DFT results

reaction Ru(C2H5)Cp(CO)2* → RuCp(CO)2* + C2H5* on Ru(0001) precovered with 3.1 C2H5 per nm², periodic surface cell of 1.59 square nanometres
functional: optB88-vdW//rev-vdW-DF2
remark: the same calculation in rev-vdW-DF2 missed its lab check on clean surfaces' barriers; the barrier may be too high, as the path starts above the reactants' lowest state; any barrier to entering the layer is left out
energy of the transition state relative to the gas-phase reactant: -2.03 eV

HCO adsorbed on Ir(111) precovered with 3.9 CO per nm², 1.03 nm² cell
functional: optB88-vdW//rev-vdW-DF2
remark: the same calculation in rev-vdW-DF2 missed its lab check on clean surfaces
formation energy (against CH4(g), H2O(g) and H2(g)): 1.29 eV
change in adsorption energy from the clean surface (positive if weaker): 0.19 eV

Rh(acac)3(ads) → Rh(CH<sub>3</sub>C(O)CHC(CH<sub>2</sub>)O)(acac)2(ads) + H(ads) on NH-precovered Rh(211) (5.6 NH/nm²), 1.78 nm² cell, acac: acetylacetonate
functional: rev-vdW-DF2
remark: this method missed its lab check on clean surfaces' barriers; it binds differently on the clean surface
energy of the transition state less that on the clean surface, both relative to the gas: 1.74 eV

fluorinated α-Al<sub>2</sub>O<sub>3</sub> (0001) surface with an F coverage of 10.2 nm⁻², top Al atom (originally bonded to 3 F and 3 O) carrying 2 NH2 (the surface has 2 F fewer), with surface reconstruction, 1.37 nm² surface cell
functional: r²SCAN+rVV10
remark: the surface has many rebuilt forms, and lower ones may exist
Bader charge of the Al atom: 2.58 e
total Bader charge of the ligands: -1.59 e
outward displacement of the Al atom: 0.09 Å
length of the Al atom's shortest bond to the surface: 1.76 Å
number of the Al atom's remaining bonds to the surface: 4

Co interstitial in a-GeO<sub>2</sub>, total charge +2, E<sub>F</sub> halfway between the band edges, sample mean over cells with the metal at each cell's lowest-energy site
functional: HSE06 on r²SCAN geometries
remark: not checked against measurements; a learned potential made the glass
solution energy (against a free Co atom): -4.50 eV

HfZrO<sub>4</sub> (Pc, monoclinic), complex formed by Sc replacing Hf and Si replacing Hf (Sc<sub>Hf</sub>–Si<sub>Hf</sub>), polar orthorhombic phase, Hf and Zr in alternate (001) planes, charge 0, spin 1/2, about C1 symmetry, nucleus: Zr with 7 O at 2.01 to 2.50 Å, 2.5 Å from the atom with the most spin
functional: r²SCAN on HSE06 geometries
remark: a lower, rearranged state exists
quadrupole coupling eQVzz/h of ⁹¹Zr: -61.8 MHz
net spin on the atom (in its Voronoi cell): -0.004 electrons

bare monoclinic ZrO2(-111), ordered monolayer of the thiol C11H24OS (R-SH → RS* + H*, R = 11-hydroxyundecyl, H* on a surface anion), 2.25 molecules per nm², 1 per cell
functional: BEEF-vdW on rev-vdW-DF2 geometries
remark: not checked against measurements
reaction energy per molecule (from the uncoated surface and the gas, negative if favourable): -1.75 eV

amorphous Ga-Zn oxide (Ga:Zn = 1:2), Ga atom (bonded to 4 O; 3.59 Å from the defect) at an O vacancy with one H 2.6 Å away (charge -1; as H on metal; the missing O was bonded to 4 Zn; the metals nearest to the vacant site are Zn at 1.5 Å, Zn at 1.6 Å, Zn at 1.8 Å, Zn at 2.1 Å and Zn at 3.5 Å)
functional: r2SCAN
remark: not checked against measurements; a learned potential made the glass; metals trap two of the electrons, and in HSE06 such forms are almost never as stable as charge +1; without the cell's charged background, about 0.2 eV higher per unit of positive charge; with the core hole its sign may differ
initial-state Ga 1s binding-energy shift (relative to its element's mean in the defect-free film): -0.05 eV
initial-state Ga 1s binding-energy shift (relative to the same atom without the defect): -0.06 eV

α-AlF<sub>3</sub>(01-12) at its sixfold-coordinated site, reaction Al(dmae)* + 2 F* → Al vacancy + AlF2(dmae)(g) (dmae = 2-dimethylaminoethoxide) at a top Al atom (originally bonded to 6 F), in-plane supercell area: 1.92 nm2
functional: r²SCAN+rVV10
remark: not checked against measurements
desorption energy of the etch product: 5.79 eV

GaF<sub>3</sub>(01-12) surface at a six-coordinate site, ligand transfer F* + Hacac → acac* + HF, which hands acac to a top Ga atom (originally bonded to 6 F), in-plane supercell area: 2.01 nm2
functional: r²SCAN+rVV10
remark: not checked against measurements
adsorption energy before reaction (negative if bound): -2.27 eV
reaction energy (from the separated reactants to the separated products): -1.23 eV

6-layer stack of WS<sub>2</sub> in AbA BcB CaC AbA CaC AbA stacking, sites labeled bottom to top, uppercase for anions and lowercase for cations
functional: optB86b-vdW
remark: not checked against measurements
valence band maximum relative to the vacuum above: -5.353 eV
conduction band minimum relative to the vacuum above: -4.295 eV

atomic I adsorbed on Al-terminated γ-TiAl(110) precovered with 7.3 I per nm², periodic surface cell of 1.37 square nanometres
functional: r²SCAN+rVV10//rev-vdW-DF2
remark: the same calculation in rev-vdW-DF2 missed its lab check on clean surfaces; the surface itself rearranges; the layer has a lower arrangement that the search missed; the search may have missed a lower arrangement of the layer; may include a further rebuilding of the surface; the slab's lower magnetic state isn't used
adsorption energy (negative if bound): -2.24 eV

gaseous GaMe3(py), name: trimethyl(pyridine)gallium
functional: ωB97M-V without VV10//ωB97X-D3(BJ)
remark: not checked against measurements
mean static electronic polarizability: 19.9 Å³

TiN (Fm-3m), open step along [11-2] on the Ti-ended (111) surface, unreconstructed, one layer high, from the vicinal (243) surface with terraces 8.9 Å wide, lowest-energy edge termination in PBEsol at midway chemical potentials, whose least coordinated atom is Ti with 3 neighbours, with 1 more N atom per period than the crystal and its terraces would have, for the N atom with 5 neighbours within 2.53 Å
functional: PBEsol
outward displacement from the bulk site (normal to the vicinal surface): 0.06 Å
mean change in its bond lengths from the bulk: -2.1 %

abstraction reaction SiCl(CH<sub>3</sub>)<sub>3</sub> + O → SiCl(CH<sub>2</sub>)(CH<sub>3</sub>)<sub>2</sub> + OH in the gas phase
functional: PBE0-D3(BJ)//ωB97X-D3(BJ)
reaction enthalpy at 298 K: -9.4 kJ/mol

gas-phase addition Mo((CH3)3CN)2Cl2 + Si2H6 → Mo(SiH3NC(CH3)3)((CH3)3CN)(SiH3)Cl2
functional: transition-state theory with Eckart tunneling on r²SCAN-D4//ωB97X-D3(BJ)
remark: not checked against measurements; may be far slower at low pressure
log10 of the rate constant in cm³ molecule⁻¹ s⁻¹ (100 °C, high-pressure limit): -30.7
log10 of the rate constant in cm³ molecule⁻¹ s⁻¹ (200 °C, high-pressure limit): -27.5
log10 of the rate constant in cm³ molecule⁻¹ s⁻¹ (300 °C, high-pressure limit): -25.4
log10 of the rate constant in cm³ molecule⁻¹ s⁻¹ (400 °C, high-pressure limit): -23.9

polar orthorhombic (Pca21) ZrO2 with Al on 6.25% of the cation sites and Cl on 3.12% of the anion sites, stress-free, one quasi-random Zr30Al2O62Cl2 cell, uniform polarization reversal with oxygen crossing the cation planes, through Pbcm
functional: LDA
remark: not checked against measurements
switching barrier: 114.4 meV per formula unit
energy of the reversed state relative to the start, with the dopants left in place: 0.3 meV per formula unit
spontaneous polarization (half the charge switched along c): 71.7 μC/cm²

MnCl<sub>2</sub>(10-14) facet, reaction Mn* + Cl* + H(Me2amd)(g) → Mn(Me2amd)* + HCl(g) (Me2amd = N,N'-dimethylacetamidinate) at a top Mn atom (originally bonded to 5 Cl), in-plane supercell area: 1.58 nm2
functional: ωB97M-V//r²SCAN+rVV10
remark: not checked against measurements
reaction energy of the ligand's uptake: 0.42 eV

amorphous oxide with a metal composition of In:Ga:Zn = 10:1:1, O atom (bonded to 3 In; 3.03 Å from the defect) at an O vacancy with one H 3.6 Å away (charge -1; as H on metal; the missing O was bonded to 3 In and 1 Zn; the metals nearest to the vacant site are In at 1.7 Å, In at 2.0 Å, In at 2.3 Å, In at 3.5 Å and In at 3.9 Å)
functional: r2SCAN
remark: not checked against measurements; a learned potential made the glass; it may ionize in a larger cell; metals trap two of the electrons, and in HSE06 such forms are almost never as stable as charge +1; without the cell's charged background, about 0.2 eV higher per unit of positive charge; with the core hole its sign may differ
initial-state O 1s binding-energy shift (relative to its element's mean in the defect-free film): -0.48 eV
initial-state O 1s binding-energy shift (relative to the same atom without the defect): -0.04 eV

hydroxylated hexagonal La2O3(0001), with 10.0 OH per nm², etch step *La + *OH + HF(g) → *La-F + H2O(g) (HF turning OH into H2O), 1.20 nm² cell
functional: RPBE//r²SCAN+rVV10
remark: not checked against measurements; the surface has many forms, and lower ones may exist; the surface is metastable, as it has a lower form
adsorption energy before reaction (negative if bound): -0.75 eV
reaction energy (from the separated reactants to the separated products): -0.83 eV
reaction energy (from the separated reactants to the separated products, at the best site found): -0.99 eV
reaction energy (from the separated reactants to the adsorbed products, before desorption): -0.93 eV

the gas-phase dissociation Co(CO)2(NO)(thf) → Co(CO)(NO)(thf) + CO, thf: tetrahydrofuran
functional: B2GP-PLYP-D3(BJ)//ωB97X-D3(BJ)
remark: not checked against measurements
bond dissociation energy at 0 K: 1.68 eV

amorphous La2Si2O7, one N2 molecule
functional: transition-state theory on r²SCAN on r²SCAN+rVV10 geometries
remark: not checked against measurements; a learned potential made the glass; uncertain by an order of magnitude or more; a real film may be far more permeable; in some cells a lower path may be missing, or what the saddle joins is unconfirmed, or the top is approximate, as no saddle converged, or the barrier is only a lower bound for its path, or one of the path's saddles is unconfirmed, so the barrier may be too low
log10 of the permeability in mol/(m s Pa) (dilute gas, 25 °C, median over 5 cells): -62.0
log10 of the permeability in mol/(m s Pa) (dilute gas, 200 °C, median over 5 cells): -44.8
log10 of the permeability in mol/(m s Pa) (dilute gas, 400 °C, median over 5 cells): -36.1
log10 of the permeability in mol/(m s Pa) (dilute gas, 900 °C, median over 5 cells): -27.1

amorphous oxide with a metal composition of In:Ga:Zn = 1:2:1, O atom (bonded to 2 In, 1 Ga and 1 Zn; 3.78 Å from the defect) at interstitial H (charge -1; as a hydroxyl; nearest metals Ga at 2.5 Å, Ga at 2.5 Å, Ga at 2.8 Å, In at 2.8 Å and In at 3.0 Å)
functional: r2SCAN
remark: not checked against measurements; a learned potential made the glass; it may ionize in a larger cell; metals trap two of the electrons, and in HSE06 such forms are almost never as stable as charge +1; includes a lasting rearrangement of the glass; without the cell's charged background, about 0.2 eV higher per unit of positive charge; with the core hole its sign may differ
initial-state O 1s binding-energy shift (relative to its element's mean in the defect-free film): 0.58 eV
initial-state O 1s binding-energy shift (relative to the same atom without the defect): 0.12 eV

zinc-blende ZnSe (F-43m), Al on Zn's site next to a vacancy of Zn, charge -1, atom: Al with 4 Se at 2.35 to 2.43 Å, part of the defect
functional: HSE06 ΔSCF on r²SCAN geometries
remark: such values missed their lab check, which had only other elements
core-level Al 2p binding-energy shift (relative to Al on Zn's site at charge +1): -0.81 eV